Formula  Symmetry  System  Theory  Remark  Result
pristine TiN(100)  -  O atom (bonded to Ti of the surface) of the adsorbed product of the step RuO4 → RuO3* + O*, coverage 0.86 per nm²  RPBE ΔSCF on r²SCAN+rVV10 geometries  not checked against measurements; may be in another magnetic state; the product may have lower forms  O 1s binding energy shift relative to O bonded to Ru in gas-phase RuO$_4$ (work function of the adsorbate-free surface added) -7.75 eV
amorphous In-Ga-Zn-O (In:Ga:Zn = 2:1:2)  -  O atom (of a hydroxyl; neighbours Ga at 1.88 Å (which has 4 O), Zn at 2.03 Å (4 O), Zn at 2.14 Å (6 O); H at 1.020 Å; 1.02 Å from the defect) at interstitial H (charge +1; as a hydroxyl; nearest metals Ga at 2.3 Å, Ga at 2.3 Å, Zn at 2.7 Å, In at 2.8 Å and Zn at 3.0 Å)  HSE06 ΔSCF on r²SCAN geometries  a learned potential made the glass; without the cell's charged background, about 0.2 eV higher per unit of positive charge  O 1s core-level shift (CLS) from the mean O binding energy in the pristine film 1.50 eV
amorphous In-Ga-Zn oxide (In:Ga:Zn = 4:2:3)  -  O atom (of a hydroxyl; neighbours Zn at 2.09 Å (which has 5 O), In at 2.18 Å (6 O), In at 2.34 Å (6 O); H at 0.994 Å; 0.99 Å from the defect) at interstitial H (charge +1; as a hydroxyl; nearest metals Zn at 2.3 Å, In at 2.6 Å, In at 2.6 Å, Zn at 2.6 Å and In at 3.0 Å)  HSE06 ΔSCF on r²SCAN geometries  a learned potential made the glass; the structure isn't a minimum in HSE06; includes a lasting rearrangement of the glass; without the cell's charged background, about 0.2 eV higher per unit of positive charge  O 1s core-level shift (CLS) from the mean O binding energy in the pristine film 0.95 eV
Mo(110) surface with a 1/2 ML (2×1) oxygen overlayer in threefold sites  -  O atom (in OH; bonded to H, and to 3 Mo of the surface; one of 2 alike) of reacted H2O2 (split into 2 × OH (on Mo)), coverage 0.89 per nm²  PBEsol ΔSCF on r²SCAN+rVV10 geometries  not checked against measurements; other products may be lower  ΔE$_B$(O 1s) relative to H$_2$O$_2$(g) (O bound to H and O) after adding Φ of the adsorbate-free surface -3.57 eV
amorphous Ga2O3  -  O atom (of a hydroxyl; neighbours Ga at 1.88 Å (which has 5 O), Ga at 2.08 Å (6 O); H at 0.968 Å; 0.97 Å from the defect) at interstitial H (charge -1; as a hydroxyl; nearest metals Ga at 2.4 Å, Ga at 2.4 Å, Ga at 2.8 Å, Ga at 3.2 Å and Ga at 3.4 Å)  LAK ΔSCF on r²SCAN geometries  a learned potential made the glass; metals trap two of the electrons, and in HSE06 such forms are almost never as stable as charge +1; includes a lasting rearrangement of the glass; without the cell's charged background, about 0.2 eV higher per unit of positive charge  O 1s core-level shift (CLS) from the mean O binding energy in the pristine film 1.00 eV
rutile SnO2  P42/mnm  vacancy of Sn next to interstitial H, charge -3, atom: O with 1 H at 0.99 Å and 2 Sn at 2.05 to 2.09 Å, 1.0 Å from the defect  PBEsol ΔSCF on r²SCAN geometries  such values missed their lab check  change in oxygen 1s binding energy from its perfect-crystal value 0.11 eV
amorphous InGaZnO4 of low density (4.75 g/cm³)  -  O atom (neighbours Ga at 1.86 Å (which has 4 O), Zn at 1.95 Å (4 O), In at 2.04 Å (5 O); 2.72 Å from the defect) at interstitial H (charge -1; as H on metal; nearest metals Ga at 1.7 Å, Zn at 1.7 Å, Zn at 3.4 Å, In at 3.6 Å and Zn at 3.6 Å)  r²SCAN ΔSCF  not checked against measurements; a learned potential made the glass; usually not the lowest form at this charge; without the cell's charged background, about 0.2 eV higher per unit of positive charge  O 1s core-level shift (CLS) from the mean O binding energy in the pristine film -0.67 eV
amorphous In-Ga-Zn oxide (In:Ga:Zn = 1:1:2)  -  O atom (neighbours Ga at 1.86 Å (which has 4 O), Zn at 1.93 Å (4 O), Zn at 1.98 Å (4 O), Zn at 2.27 Å (4 O); 2.73 Å from the defect) at an O vacancy (charge 0; the missing O was bonded to 1 Ga and 2 Zn; nearest metals Ga at 1.5 Å, Zn at 1.6 Å, Zn at 1.7 Å, Zn at 3.2 Å and Ga at 3.3 Å)  r²SCAN ΔSCF  not checked against measurements; a learned potential made the glass  O 1s core-level shift (CLS) from the mean O binding energy in the pristine film 0.15 eV
amorphous In-Ga-O with In:Ga = 1:1  -  O atom (of a hydroxyl; neighbours Ga at 1.85 Å (which has 4 O), In at 2.14 Å (3 O); H at 0.992 Å; 0.99 Å from the defect) at interstitial H (charge -1; as a hydroxyl; nearest metals Ga at 2.3 Å, In at 2.5 Å, In at 2.8 Å, In at 3.1 Å and In at 3.4 Å)  r²SCAN ΔSCF  a learned potential made the glass; metals trap two of the electrons, and in HSE06 such forms are almost never as stable as charge +1; includes a lasting rearrangement of the glass; without the cell's charged background, about 0.2 eV higher per unit of positive charge  O 1s core-level shift (CLS) from the mean O binding energy in the pristine film 0.91 eV
amorphous In-Ga-O with In:Ga = 1:5  -  O atom (neighbours Ga at 1.87 Å (which has 4 O), Ga at 1.93 Å (4 O), Ga at 2.01 Å (4 O); 1.69 Å from the defect) at an O vacancy (charge +2; the missing O was bonded to 3 Ga; nearest metals Ga at 1.7 Å, Ga at 2.1 Å, Ga at 2.2 Å, Ga at 2.4 Å and Ga at 3.2 Å)  r²SCAN ΔSCF  not checked against measurements; a learned potential made the glass; without the cell's charged background, about 0.2 eV higher per unit of positive charge  O 1s core-level shift (CLS) from the mean O binding energy in the pristine film 0.97 eV
tetragonal germania  -  vacancy–arsenic defect pair (V$_\text{O}$–As$_\text{Ge}$), charge +1, atom: O with 1 As at 1.90 Å and 2 Ge at 1.90 to 1.97 Å, 1.9 Å from the defect  PBEsol ΔSCF on r²SCAN geometries  such values missed their lab check  change in oxygen 1s binding energy from its perfect-crystal value 0.32 eV
amorphous In-Ga-Zn oxide (In:Ga:Zn = 3:1:1)  -  O atom (neighbours Ga at 1.93 Å (which has 5 O), Zn at 1.96 Å (4 O), Zn at 2.02 Å (4 O), In at 2.20 Å (4 O); 3.29 Å from the defect) at an O vacancy holding one H (charge -1; as H on metal; the missing O was bonded to 3 In; nearest metals In at 1.8 Å, In at 2.0 Å, In at 2.5 Å, Zn at 2.6 Å and In at 3.6 Å)  r²SCAN ΔSCF  not checked against measurements; a learned potential made the glass; metals trap two of the electrons, and in HSE06 such forms are almost never as stable as charge +1; without the cell's charged background, about 0.2 eV higher per unit of positive charge  O 1s core-level shift (CLS) from the mean O binding energy in the pristine film -0.49 eV
amorphous SiO2 between Mo(110) electrodes with 1.8 more O per nm²  -  O atom (bonded to 2 Si at 1.62 to 1.66 Å with an angle of 123°; 3.6 Å into the amorphous SiO2 from the electrode's outer plane) in a stack  LAK ΔSCF on r²SCAN geometries  atoms' shifts narrowly missed their lab check; one small model of the interface; the stack has a lower, rebuilt form; the shift's zero is unsure by a few tenths of an eV  core-level shift (CLS) of O 1s from its mean binding energy in amorphous SiO$_2$ between 3 and 5.5 Å from the metal -0.50 eV
amorphous Al2O3 on amorphous InGaZn4O7  -  O atom (bonded to 1 Al at 1.74 Å and 2 In at 2.09 to 2.14 Å; 2.3 Å into the amorphous InGaZn4O7 from the interface) in a stack  HSE06 ΔSCF  atoms' shifts narrowly missed their lab check; one small model of the interface  O 1s binding energy shift relative to the average inside the amorphous InGaZn$_4$O$_7$ 0.01 eV
amorphous In-Ga-Zn-O (In:Ga:Zn = 2:2:1)  -  O atom (neighbours Ga at 1.88 Å (which has 4 O), Zn at 1.96 Å (4 O), In at 2.06 Å (6 O)), defect-free, quenched sample 4  HSE06 ΔSCF on r²SCAN geometries  not checked against measurements; a learned potential made the glass  O 1s core-level shift (CLS) from the mean O binding energy in the pristine film -0.78 eV
dried amorphous SiO2, with strained, exposed Si and 1.4 free OH per nm²  -  O atom (in C3H5O2; bonded to C) of reacted EtCOOH (split into C3H5O2 (on Si) and H (on O)), coverage 0.69 per nm²  PBEsol ΔSCF on r²SCAN+rVV10 geometries  not checked against measurements; one small patch, and a learned potential made the glass; the surface is metastable, as it has a lower form; other products may be lower  core-level O 1s binding-energy shift (relative to O bonded to C in gaseous EtCOOH) -0.08 eV
amorphous In-Ga-Zn-O (In:Ga:Zn = 1:3:6)  -  O atom (of a hydroxyl; neighbours Zn at 1.98 Å (which has 5 O), Ga at 2.02 Å (5 O); H at 0.964 Å; 0.96 Å from the defect) at interstitial H (charge -1; as a hydroxyl; nearest metals Zn at 2.5 Å, Ga at 2.5 Å, In at 2.6 Å, Zn at 2.6 Å and Zn at 2.9 Å)  HSE06 ΔSCF on r²SCAN geometries  a learned potential made the glass; metals trap two of the electrons, and in HSE06 such forms are almost never as stable as charge +1; includes a lasting rearrangement of the glass; without the cell's charged background, about 0.2 eV higher per unit of positive charge  O 1s core-level shift (CLS) from the mean O binding energy in the pristine film 0.51 eV
amorphous In-Ga-Zn-O (In:Ga:Zn = 1:4:1)  -  O atom (neighbours Ga at 1.83 Å (which has 4 O), Ga at 1.83 Å (4 O), Zn at 1.90 Å (4 O)), defect-free, quenched sample 1  r²SCAN ΔSCF  not checked against measurements; a learned potential made the glass  O 1s core-level shift (CLS) from the mean O binding energy in the pristine film 0.42 eV
monoclinic HfO2  P21/c  Sn on Hf's site next to interstitial H, charge -1, atom: O with 2 Hf at 2.04 to 2.08 Å and 1 Sn at 2.15 Å, 2.1 Å from the defect  HSE06 ΔSCF on r²SCAN geometries  such values missed their lab check  O 1s XPS chemical shift vs. the equivalent site in the defect-free crystal -0.43 eV; ΔE$_B$(O 1s) relative to the perfect-crystal O site average -0.69 eV
a-HfO$_2$ on monolayer MoS$_2$  -  O atom (bonded to 2 Hf at 1.99 to 2.02 Å with an angle of 153°; 1.7 Å from the defect's centre; 2.4 Å into the amorphous HfO2 from the interface) at an O vacancy (charge +2; 2.1 Å into the amorphous HfO2 from the interface) in a stack  PBEsol ΔSCF on HSE06+D3(BJ) geometries  atoms' shifts narrowly missed their lab check; one small model of the interface; not converged with the cell's size  O 1s core-level shift relative to the same atom in the defect-free structure 0.23 eV; initial-state component of the O 1s CLS vs. the same atom in the defect-free cell 0.37 eV
SiO$_2$/Si(110) stack  -  O atom (bonded to 1 H at 0.99 Å and 2 Si at 1.74 to 1.75 Å; bonded to the added H; 3.5 Å into the amorphous SiO2 from the interface) at interstitial H (charge +1; 4.3 Å into the amorphous SiO2 from the interface) in a stack  HSE06 ΔSCF  atoms' shifts narrowly missed their lab check; one small model of the interface  ΔE$_B$(O 1s) referenced to the average line position inside the a-SiO$_2$ layer without the defect 3.80 eV
orthorhombic Hf0.5Zr0.5O2(100) on amorphous SiO2  -  O atom (bonded to 2 Zr at 2.03 to 2.09 Å and 1 Hf at 2.23 Å; 2.2 Å from the defect's centre; 2.8 Å into the orthorhombic Hf0.5Zr0.5O2 from the interface) at an O vacancy (charge +2; 1.8 Å into the orthorhombic Hf0.5Zr0.5O2 from the interface) in a stack  r²SCAN ΔSCF on HSE06 geometries  atoms' shifts narrowly missed their lab check; one small model of the interface; the alloy is an ordered stand-in  core-level O 1s binding-energy shift (relative to the mean line inside the orthorhombic Hf0.5Zr0.5O2 without the defect) 0.30 eV
bixbyite indium(III) oxide  Ia-3  oxygen–tungsten defect pair (O$_\text{i}$–W$_\text{In}$), charge +1, on the In site with 6 O at 2.13 to 2.23 Å, atom: O with 1 W at 1.93 Å and 3 In at 2.27 to 2.40 Å, 1.9 Å from the defect  PBEsol ΔSCF on r²SCAN geometries  such values missed their lab check  change in oxygen 1s binding energy from its perfect-crystal value 0.89 eV
SiO2 on the polar faces of GaN  -  O atom (bonded to 2 Si at 1.61 to 1.63 Å with an angle of 143°; 4.8 Å from the defect's centre; 3.2 Å into the amorphous SiO2 from the interface at the Ga face (0001) of GaN) at an O vacancy (charge 0; 1.2 Å into the amorphous SiO2 from the interface at the Ga face (0001) of GaN) in a stack  PBEsol ΔSCF on HSE06 geometries  atoms' shifts narrowly missed their lab check; one small model of the interface  ΔE$_B$(O 1s) referenced to the average line position inside the a-SiO$_2$ layer without the defect -0.20 eV; O 1s initial-state shift with respect to the average binding energy in the interior of the amorphous SiO$_2$ without the defect 0.04 eV; core-hole screening part of the oxygen 1s XPS peak shift from the mean position inside the defect-free amorphous SiO$_2$ layer -0.24 eV
amorphous HfO2 on amorphous Al2O3  -  O atom (bonded to 3 Hf at 2.04 to 2.21 Å; 5.0 Å from the defect's centre; 4.3 Å into the amorphous HfO2 from the interface) at an O vacancy (charge +1; spin moment 1 μB; 1.7 Å into the amorphous HfO2 from the interface) in a stack  r²SCAN ΔSCF on HSE06 geometries  atoms' shifts narrowly missed their lab check; one small model of the interface; the mean of any spin-split line; includes a wider rearrangement of the stack; the carrier is trapped on other atoms nearby  O 1s core-level shift relative to the same atom in the defect-free structure 1.06 eV
amorphous In-Zn-O with In:Zn = 5:1  -  O atom (of a hydroxyl; neighbours In at 2.24 Å (which has 6 O), In at 2.27 Å (6 O), In at 2.33 Å (6 O); H at 1.007 Å; 1.01 Å from the defect) at interstitial H (charge +1; as a hydroxyl; nearest metals Zn at 2.2 Å, In at 2.5 Å, In at 2.5 Å, Zn at 2.7 Å and In at 2.8 Å)  HSE06 ΔSCF on r²SCAN geometries  a learned potential made the glass; without the cell's charged background, about 0.2 eV higher per unit of positive charge  O 1s core-level shift (CLS) from the mean O binding energy in the pristine film 1.18 eV
HfZrO4  Pc  C on O's site next to Mg on Hf's site, polar orthorhombic phase, Hf and Zr in alternate (001) planes, charge +2, on the O site with 2 Hf at 2.04 to 2.13 Å and 1 Zr at 2.17 Å, atom: O with 1 C at 1.30 Å, 1 Mg at 2.12 Å, 1 Zr at 2.38 Å and 1 Hf at 2.89 Å, 1.3 Å from the defect  r²SCAN ΔSCF  such values missed their lab check  O 1s XPS chemical shift vs. the equivalent site in the defect-free crystal 2.97 eV; ΔE$_B$(O 1s) relative to the perfect-crystal O site average 2.75 eV; O 1s initial-state CLS vs. the equivalent site in defect-free bulk 2.52 eV; final-state relaxation contribution to the O 1s BE shift from the perfect-lattice value at the same site 0.45 eV
amorphous In-Ga-Zn oxide (In:Ga:Zn = 5:1:3)  -  O atom (neighbours Ga at 1.86 Å (which has 4 O), Zn at 1.99 Å (4 O), In at 2.20 Å (6 O), In at 2.22 Å (5 O); 3.96 Å from the defect) at an O vacancy holding one H (charge +1; as H on metal; the missing O was bonded to 3 In and 1 Zn; nearest metals In at 2.0 Å, In at 2.2 Å, Zn at 2.2 Å, In at 2.7 Å and In at 3.5 Å)  r²SCAN ΔSCF  not checked against measurements; a learned potential made the glass; without the cell's charged background, about 0.2 eV higher per unit of positive charge  O 1s core-level shift (CLS) from the mean O binding energy in the pristine film 0.58 eV
a-Al$_2$O$_3$ (7.2 OH/nm²)  -  O atom (bonded to C and Si, and to Al of the surface) of intact adsorbed SiMe3(OMe), coverage 0.90 per nm²  HSE06 ΔSCF on r²SCAN+rVV10 geometries  not checked against measurements; one small patch, and a learned potential made the glass; the surface is metastable, as it has a lower form  core-level O 1s binding-energy shift (relative to O bonded to C and Si in gaseous SiMe3(OMe)) 1.03 eV
Al$_{0.25}$Ga$_{0.75}$N(0001)–Al$_2$O$_3$ interface structure  -  O atom (bonded to 3 Al at 1.74 to 1.93 Å; 3.1 Å from the defect's centre; 1.2 Å into the amorphous Al2O3 from the interface at the N face (000-1) of Al0.25Ga0.75N) at an O vacancy with added 2 F (charge 0; 1.2 Å into the amorphous Al2O3 from the interface at the N face (000-1) of Al0.25Ga0.75N) in a stack  r²SCAN ΔSCF on HSE06 geometries  atoms' shifts narrowly missed their lab check; one small model of the interface; the glass has partly ordered  O 1s core-level shift relative to the same atom in the defect-free structure -0.59 eV
GeO$_2$/Ge(111) stack  -  O atom (bonded to 2 Ge at 1.75 to 1.79 Å with an angle of 135°; 0.6 Å into the amorphous GeO2 from the interface) in a stack  HSE06 ΔSCF  atoms' shifts narrowly missed their lab check; one small model of the interface  O 1s binding energy shift relative to the average inside the amorphous GeO$_2$ -1.04 eV
amorphous In-Ga-Zn-O (In:Ga:Zn = 4:1:1)  -  O atom (neighbours Ga at 1.87 Å (which has 5 O), In at 2.10 Å (6 O), In at 2.10 Å (5 O); 2.39 Å from the defect) at an O vacancy (charge +2; the missing O was bonded to 3 In and 1 Zn; nearest metals In at 2.4 Å, In at 2.4 Å, In at 2.5 Å, Zn at 2.5 Å and Zn at 3.2 Å)  LAK ΔSCF on r²SCAN geometries  not checked against measurements; a learned potential made the glass; without the cell's charged background, about 0.2 eV higher per unit of positive charge  O 1s core-level shift (CLS) from the mean O binding energy in the pristine film 0.63 eV